{"formula": "alpha-Al2O3", "sg": "R-3c", "case": "C on O's site next to interstitial H, charge 0, spin 1/2, about C1 symmetry, nucleus: Al with 5 O at 1.83 to 2.04 Å and 1 C at 2.08 Å, 2.08 Å from the atom with the most spin", "xc": "PBEsol on HSE06 geometries", "remark": "the isotropic part lacks core polarization", "isotropic ²⁷Al hyperfine coupling a [MHz]": 72.7, "axial ²⁷Al hyperfine coupling b (A∥ = a + 2b) [MHz]": 9.60}
{"formula": "wurtzite AlN", "case": "C(Al), charge -2, spin 1/2, about Cs symmetry, nucleus: Al with 4 N at 1.86 to 1.90 Å, 2.95 Å from the atom with the most spin, mean of 2 alike", "xc": "r2SCAN on HSE06 geometries", "remark": "this charge is never the stable one; the isotropic part lacks core polarization", "isotropic ²⁷Al hyperfine coupling a [MHz]": 18.7, "axial ²⁷Al hyperfine coupling b (A∥ = a + 2b) [MHz]": 2.12}